First-principles data

- Ge1 Pt4 Si3 (Pm): PBEsol mean Pt-site bond distance (CN = 10) 2.685 angstrom
- CoPt3SiGe3 (Pm): PBEsol mean Pt-site bond distance (CN = 10) 2.685 angstrom
- PtNi3Ge4 (P21/m): PBE mean Pt-site bond distance (CN = 10) 2.681 angstrom